* trigonal ordered SnS$_{1.5}$Se$_{0.5}$ (space group P3m1, #156), (0001)-plane biaxial strain: -1.2%: PBEsol+D3 electron band mass 0.32 m0
* rhombohedral BaMnO$_3$ (barium manganite) (space group R3m, #160), (0001)-plane biaxial strain: +3%: optB88-vdW (remark: doubtful) electron band mass 3.49 m0
* BiMn2VO7 (space group Cm), +2% biaxial strain in the (001) plane, other dimensions held: LAK electron band mass 0.95 m0
* orthorhombic ordered Ga$_{0.4}$Al$_{0.6}$As$_{0.2}$Sb$_{0.8}$ (space group Imm2, #44): PBE+D3 electron band mass 0.15 m0
* Sr2AlTaO6 (space group P4/mmm), +1.5% biaxial strain in the (001) plane: r²SCAN (remark: doubtful) electron band mass 0.45 m0
* orthorhombic Ge1 Hf1 O4 (space group Cmmm, #65): LDA electron band mass 0.34 m0
* alpha-silicon nitride (space group P31c, #159), -1.5% equibiaxial strain in (11$\bar{2}$0), other strain components zero: PBEsol electron band mass 0.66 m0 [lab value: Si3N4 (amorphous): electron mass 0.5 m_e (film, approximate value)]
* orthorhombic ordered W$_{0.25}$Mo$_{0.75}$Te$_2$ (space group Imm2, #44), (010)-plane biaxial strain: -1%: PBE (remark: doubtful) electron band mass 0.45 m0
* trigonal ordered Ge$_{0.125}$Si$_{0.875}$C (space group P3m1, #156): PBEsol electron band mass 0.35 m0
* tetragonal ordered In$_{0.2}$Ga$_{0.4}$Al$_{0.4}$As (space group I$\bar{4}$m2, #119), (001)-plane biaxial strain: +3%: PBEsol (remark: doubtful: the gap is so narrow that the bands may be inverted) electron band mass 0.03 m0
* trigonal Al2 In1 N3 (space group P3m1, #156): PBEsol electron band mass 0.19 m0
* W3MoS8 (space group Imm2): LDA (remark: doubtful) electron band mass 0.54 m0
* monoclinic Mg1 O3 Zn2 (space group Cc, #9), under uniaxial strain of -3% in the [001] direction: PBEsol electron band mass 0.24 m0
* orthorhombic Na$_2$SiO$_3$ (sodium metasilicate) (space group Cmc2$_1$, #36), (010)-plane biaxial strain: +1.2%: PBEsol electron band mass 0.46 m0
* Al3As2Sb (space group P3m1), +1.5% biaxial strain in the (10-10) plane, other dimensions held: r²SCAN+rVV10 (remark: doubtful) electron band mass 0.34 m0
* orthorhombic ordered W$_{0.75}$Mo$_{0.25}$S$_{1.5}$Se$_{0.5}$ (space group Imm2, #44), +2% equibiaxial strain in (010), other strain components zero: PBE+D3(BJ) electron band mass 0.53 m0
* ScSbSeTe2 (space group P21/m), -1.5% biaxial strain in the (001) plane: r²SCAN+D3(BJ) electron band mass 0.65 m0
* monoclinic C1 O4 Si1 (space group C2, #5): PBE electron band mass 3.32 m0
* tetragonal ordered In$_{0.25}$Sc$_{0.5}$Al$_{0.25}$N (space group P$\bar{4}$m2, #115): LDA electron band mass 0.33 m0
* orthorhombic O8 Sn3 Ti1 (space group Immm, #71): PBEsol (remark: doubtful) electron band mass 0.37 m0
* monoclinic As2 Ga3 P1 (space group Cc, #9): GLLB-SC electron band mass 0.07 m0
* SnSi6C7 (space group R3m), -2.25% uniaxial strain along [0001], other dimensions held: PBEsol+D3 electron band mass 0.39 m0
* monoclinic ordered Mg$_{0.5}$Cd$_{0.5}$WO$_4$ (space group P2, #3): optB88-vdW electron band mass 2.31 m0
* monoclinic zirconia (space group P2$_1$/c, #14), (001)-plane biaxial strain: +1.5%: PBEsol (remark: doubtful) electron band mass 1.47 m0